Computed values

isolated slab with 5 metal-atom layers built from bulk ferroelectric Pca21 HfO2 in the (111) orientation, polar axis c, at -1.5% biaxial strain, with 1 × (OH⁻ added on the positive face and H⁺ added on the negative face) per 44 Å² cell by one-shot HSE06 on r²SCAN+rVV10 orbitals and geometries (remark: this method missed its lab check; sensitive to the arrangement of H; the k-mesh can miss a band edge) -> bulk-referenced ionization potential of the positively polarized surface 7.71 eV, depth of the bulk valence band maximum below the vacuum level of the negative polar face 7.40 eV
isolated slab with 16 metal-atom layers built from bulk ferroelectric Pca21 ZrO2 in the (011) orientation, polar axis c, bare, faces named by its polarization as cut by one-shot HSE06 on r²SCAN+rVV10 orbitals and geometries (remark: not checked against measurements; the film left that phase as it relaxed, and what it became depends on the search; the k-mesh can miss a band edge) -> ionisation potential at the positive polar surface 6.93 eV, ionization energy of the negative polar surface 6.93 eV, χ (P⁺ surface) 1.61 eV, P− surface electron affinity 1.61 eV, calculated bandgap (counting any surface states) 5.32 eV
a free-standing (110) film of 2 cation layers cut from α-PbO2-type (Pbcn) TiO2, indexed on a 4.5 × 5.5 × 4.9 Å cell, bare by one-shot HSE06 on r²SCAN+rVV10 orbitals and geometries (remark: this method missed its lab check; the k-mesh can miss a band edge) -> mean bulk-based ionization potential (IP) of the top and bottom surfaces 7.94 eV
free-standing (001) slab of tetragonal (P42/nmc) Hf0.5Zr0.5O2 with 6 cation layers, indexed on a 3.6 × 3.6 × 5.2 Å cell, Hf and Zr in alternate planes, with 2 HF taken up on each face per 26 Å² cell by r²SCAN+rVV10 (remark: not checked against measurements; it may have no barrier to the lower form; sensitive to the arrangement of H; only metastable; the k-mesh can miss a band edge) -> ionization energy averaged over both surfaces 7.63 eV, mean of the top- and bottom-surface EAs 3.09 eV, calculated bandgap (counting any surface states) 4.54 eV
free-standing (110) film of 8 cation layers cut from zinc blende (F-43m) AlN, indexed on a 4.4 × 4.4 × 4.4 Å cell, bare by one-shot HSE06 on r²SCAN+rVV10 orbitals and geometries (remark: not checked against measurements; the k-mesh can miss a band edge) -> ionization energy averaged over both surfaces 6.49 eV, mean of the top- and bottom-surface EAs 2.52 eV, calculated bandgap (counting any surface states) 3.97 eV
isolated ZnO(10-10) slab of 6 cation planes built from the P6_3mc wurtzite phase, 2×1 cell, with 2 HCl taken up on each face per 34 Å² cell by r²SCAN+rVV10 (remark: not checked against measurements; sensitive to the arrangement of H; the k-mesh can miss a band edge) -> ionization energy averaged over both surfaces 7.68 eV, mean of the top- and bottom-surface EAs 6.11 eV, calculated bandgap (counting any surface states) 1.58 eV
a free-standing (100) film of 12 cation layers cut from rock salt (Fm-3m) MgO, bare by one-shot HSE06 on r²SCAN+rVV10 orbitals and geometries (remark: not checked against measurements; the k-mesh can miss a band edge) -> ionization energy averaged over both surfaces 6.24 eV, mean of the top- and bottom-surface EAs 1.15 eV, calculated bandgap (counting any surface states) 5.09 eV
a free-standing (101) film of 6 cation layers cut from tetragonal (P42/nmc) Hf0.5Zr0.5O2, indexed on a 3.6 × 3.6 × 5.2 Å cell, Hf and Zr in alternate planes, bare, doped with 2 Y for Hf and 1 O vacancy per 45 Å² cell, dopants in the outermost cation layer by r²SCAN+rVV10 (remark: not checked against measurements; the doped film is only metastable; the k-mesh can miss a band edge) -> depth of the valence band maximum below the vacuum level of the face near the dopants 6.93 eV, ionization energy I of the face farther from the dopants 7.07 eV, depth of the conduction band minimum below the vacuum level of the face near the dopants 2.63 eV, electron affinity (E_vac − E_C), far face 2.77 eV, calculated bandgap (counting any surface states) 4.31 eV
8-cation-layer α-Al2O3(0001) slab (corundum, R-3c) in vacuum, indexed on a 4.8 × 4.8 × 13.0 Å cell, with 1 H2O taken up on each face per 20 Å² cell by one-shot HSE06 on r²SCAN+rVV10 orbitals and geometries (remark: this method missed its lab check; sensitive to the arrangement of H; the k-mesh can miss a band edge) -> mean bulk-based ionization potential (IP) of the top and bottom surfaces 8.62 eV
a free-standing (-111) film of 6 cation layers cut from monoclinic (P21/c) ZrO2, bare, doped with 2 Al for Zr and 1 O vacancy per 44 Å² cell, dopants in the middle layers by one-shot HSE06 on r²SCAN+rVV10 orbitals and geometries (remark: not checked against measurements; the doped film is only metastable; the k-mesh can miss a band edge) -> ionization potential (IP) at the face with the higher vacuum level 7.62 eV, ionization energy (IE) on the side with the lower vacuum energy 7.58 eV, electron affinity referenced to the higher of the slab's two vacuum levels 2.41 eV, electron affinity (EA) on the lower-vacuum-level side 2.36 eV, calculated bandgap (counting any surface states) 5.22 eV